Q: What does r2SCAN+rVV10 give for La7Bi3N2 in I4/mmm, tetragonal?
A: The L* is 64, the color coordinate a* is -3, the b* coordinate in CIELAB colour space is -6 and the CIELAB chroma C* is 7.

Q: What does DFT-r2SCAN give for SrNiP in P213, cubic?
A: The L* is 70, the color coordinate a* is 0.00, the b* coordinate in CIELAB colour space is -2 and the CIELAB chroma C* is 2.